First-principles data

| Compound | Symmetry | Functional | Result |
|---|---|---|---|
| Sr3La4O9 | Cc | r2SCAN | E_above_hull 38 meV atom⁻¹; atomisation energy per atom 6.30 eV atom⁻¹; density 6.13 g/cc |
| HgGa2Se2S2 | C2 | r²SCAN+rVV10 | volume 23.9 Å³ per atom |
| Tl4Y3NpTe8 | R-3m | r²SCAN+rVV10 | number of electrons in occupied 6s states per Tl atom 1.9; occupied Tl 6s band centre relative to the VBM -5.28 eV; number of electrons in occupied 6p states per Tl atom 1.0; number of electrons in occupied 4d states per Y atom 1.8; number of electrons in occupied 6d states per Np atom 2.0; number of electrons in occupied 5f states per Np atom 4.2 |
| Ba5Sb2OS | P4/mmm | r²SCAN+rVV10 shifted to the HSE06 gap | calculated onset energy in excess of the band gap Eg 0.03 eV; photon energy at which the direct absorption coefficient reaches 10 μm⁻¹ 1.98 eV; α_direct at λ = 589 nm 12 per μm; maximum theoretical PV efficiency for a 0.5-micrometer-thick absorber (direct absorption only) 30.8 % |
| HfRuGa | P-62m | r2SCAN | interband imaginary permittivity ε″ at 3 eV 19; interband imaginary permittivity ε″ at 5 eV 13 |
| C22H28N6O8Zn | P-1 | r²SCAN+rVV10 shifted to the HSE06 gap | n∞ 1.78; optical permittivity ε_opt 3.17; RI at 589 nm 1.84; Δn(λ → ∞) 0.418; birefringence at 589 nm 0.512; Abbe number 16 |
| MgCu4 | I4/m | r2SCAN | elastic constant C11 169 GPa; elastic constant C12 83.7 GPa; elastic constant C13 106 GPa; elastic constant C33 140 GPa; elastic constant C44 74.8 GPa; elastic constant C66 53.3 GPa |
| KMoO(P2O7) | P21/c | r²SCAN+U | mean K Bader volume 20.3 Å^3; mean Mo Bader volume 9.7 Å^3; mean P Bader volume 2.9 Å^3; mean O Bader volume 16.5 Å^3 |
| CuInTeS | Cc | r²SCAN+rVV10 | electron effective mass m* along a direction tilted 2° from the reciprocal axis a* 0.084 m_0; b-axis electron effective mass 0.092 m_0; effective electron mass at 2° to the c direction 0.10 m_0 |
| Ba2Pt6InGa | R-3m | r2SCAN | mean Ba Bader volume 27.4 Å^3; mean Pt Bader volume 24.1 Å^3; mean In Bader volume 19.0 Å^3; mean Ga Bader volume 12.5 Å^3 |
| Ti3VIn2N2 | P3m1 | r2SCAN | normalized volume derivative of the magnetic moment, (V/M)(dM/dV) 3.02; K 150 GPa |
| MgZr3Ni8 | R3m | r2SCAN | heat of formation -0.40 eV atom⁻¹ |
| Ti3Zn2Al4 | C2/m | r2SCAN | G 89.0 GPa; E 214 GPa; lateral contraction ratio ν 0.20; density 4.55 g/cc; K 119 GPa; universal elastic anisotropy index 0.05 |
| Sn3(PO4)2 | C2/c | r2SCAN | m* of holes at 17° from the normal to (001) 0.72 m_0; hole band mass in a direction inclined at 17° to [100] 3.6 m_0; m*h,b 4.1 m_0 |
| Y2Pt2Ag | P4/mbm | r2SCAN | Y–Pt nearest-neighbor distance 2.84 Å; Pt–Ag nearest-neighbor distance 2.99 Å |
| Sr3ScIn4 | P4/mmm | r2SCAN | Sr 4d contribution to N(EF) in states per eV per Sr atom 0.40; Sc 3d contribution to N(EF) in states per eV per Sc atom 0.93; In 5s contribution to N(EF) in states per eV per In atom 0.039; In 5p contribution to N(EF) in states per eV per In atom 0.50 |